Q: What does rev-vdW-DF2//r2SCAN+rVV10 give for (dimethylamino)dimethyl(octyl)silane adsorbed on a-SiO2 (4.1 OH/nm²) (in-plane cell area 2.90 nm²) (remark: not checked against measurements; crowded by its periodic images; one patch of a glass that a learned potential made; the slab has a lower form)?
A: The molecular adsorption energy, E(surface + molecule) − E(surface) − E(molecule) is -1.29 eV.

Task: estimate the rev-vdW-DF2//r2SCAN+rVV10 result for tricarbonyl(1,3-cyclohexadiene)ruthenium adsorbed on a full inhibitor layer of acetic acid (bound by AcOH → C2H3O2* + ½ H2; 7.6 per nm²) on bare ruthenium(0001) (in-plane cell area 1.57 nm²) (remark: not checked against measurements).
Answer: molecular adsorption energy, E(surface + molecule) − E(surface) − E(molecule) -0.39 eV